Calculated properties

| compound | space group | theory | modulus of elasticity in shear [GPa] | E-modulus [GPa] | measured |
|---|---|---|---|---|---|
| Cu4 La4 O4 S3 Se1 | P4mm | r²SCAN | 43 | 110 | - |
| Co1 Tc3 | R-3m | r²SCAN | 142 | 365 | - |
| CuMgTiNbO6 | R-3 | r2SCAN+U | 24 | 70 | - |
| ZnMn3Al8O16 | P-4m2 | r2SCAN+U | 90 | 235 | - |
| Mo1 S1 Te1 | Pnnm | r2SCAN+rVV10 | 31 | 77 | - |
| Cd2 P5 | F-43m | r²SCAN | 29 | 73 | - |
| Cs1 K2 Sc9 Te12 | P-31m | r2SCAN+rVV10 | 25 | 63 | - |
| B2 FeCo | - | r²SCAN | 118 | 297 | - |
| Mo3 Na2 Te4 | P-1 | r2SCAN+rVV10 | 19 | 47 | - |
| C1 Fe2 Lu1 Si1 | Cmcm | r²SCAN | 85 | 215 | - |
| La3 N4 Th1 | Pm-3m | r²SCAN | 78 | 198 | - |
| Ba2 O13 Sr3 V3 | P-1 | r2SCAN+U | 33 | 85 | - |
| Cd8 Cu1 Gd1 Hg22 S32 | P-42m | r2SCAN+rVV10 | 13 | 37 | - |
| Cs2 S2 Te2 Zn3 | Ima2 | r²SCAN | 14 | 35 | - |
| Ag4 Bi4 Ca4 Cl1 Ge4 H3 O3 Se14 | P-1 | r2SCAN+rVV10 | 18 | 48 | - |
| Al5 Co24 | I-43m | r²SCAN | 56 | 153 | - |
| Hg8 Mg2 S9 Se1 | C2 | r2SCAN+rVV10 | 18 | 46 | - |
| B8 Pb2 Zr5 | R-3m | r²SCAN | 79 | 193 | - |
| Bi1 Ca2 O7 Ru2 | Cmc21 | r2SCAN+rVV10 | 53 | 145 | - |
| Ta4Re4C | P4/mmm | r²SCAN | 149 | 384 | - |
| Ba1 Ga4 La3 | Pmmn | r2SCAN+rVV10 | 17 | 43 | - |
| Ba2 Ge5 N8 | Pmn21 | r2SCAN+rVV10 | 70 | 179 | - |
| rutile TiO2 | P42/mnm | r²SCAN | 121 | 309 | shear modulus = 115 GPa (rutile), Young's modulus = 282 GPa (rutile, polycrystal, 298 K) |
| Al1 Hf2 Os4 Sb1 | P4/mmm | r²SCAN | 132 | 335 | - |
| γ-MoTe2 | - | r2SCAN+rVV10 | 16 | 42 | - |
| Pa2ZrN3 | P63/mmc | r²SCAN | 119 | 305 | - |
| Al8 Cu1 O48 Y23 | P1 | r²SCAN | 69 | 180 | - |
| Al2 Ce1 N3 | Cmc21 | r²SCAN | 73 | 190 | - |
| Ca3 In1 Te4 Tl1 | P3m1 | r²SCAN | 20 | 48 | - |
| chalcopyrite LiInSe2 | I-42d | r²SCAN | 15 | 39 | - |
| Co1 Ga2 Ir1 | P4/mmm | r²SCAN | 78.5 | 208 | - |
| Cu1 In1 S4 Si1 | I-4 | r²SCAN | 24 | 61 | - |